Computed values

Ca4BiSeSI (I-4m2) by DFT (r2SCAN) (remark: doubtful: the cell and its end members may not have kept one structure) → enthalpy of mixing ΔH_mix from the I4/mmm end members Ca4BiSe2I and Ca4BiS2I -1.829 meV atom⁻¹